Simulation summary

ZnTe (F-43m), in tension along [100], other stresses relaxed by r²SCAN => true stress at 15% elongation 7.83 GPa, true stress at 17.5% elongation 9.19 GPa, true stress at 20% elongation 10.5 GPa, true stress at 22.5% elongation 11.7 GPa, true stress at 25% elongation 12.8 GPa, true stress at 27.5% elongation 13.9 GPa
Ru (Fm-3m), in uniaxial strain normal to (100), lateral lattice held by GGA-PBEsol (remark: past the first instability in r2SCAN) => true stress at 27% elongation 59.1 GPa, true stress at 30% elongation 58.2 GPa, true stress at 33% elongation 56.7 GPa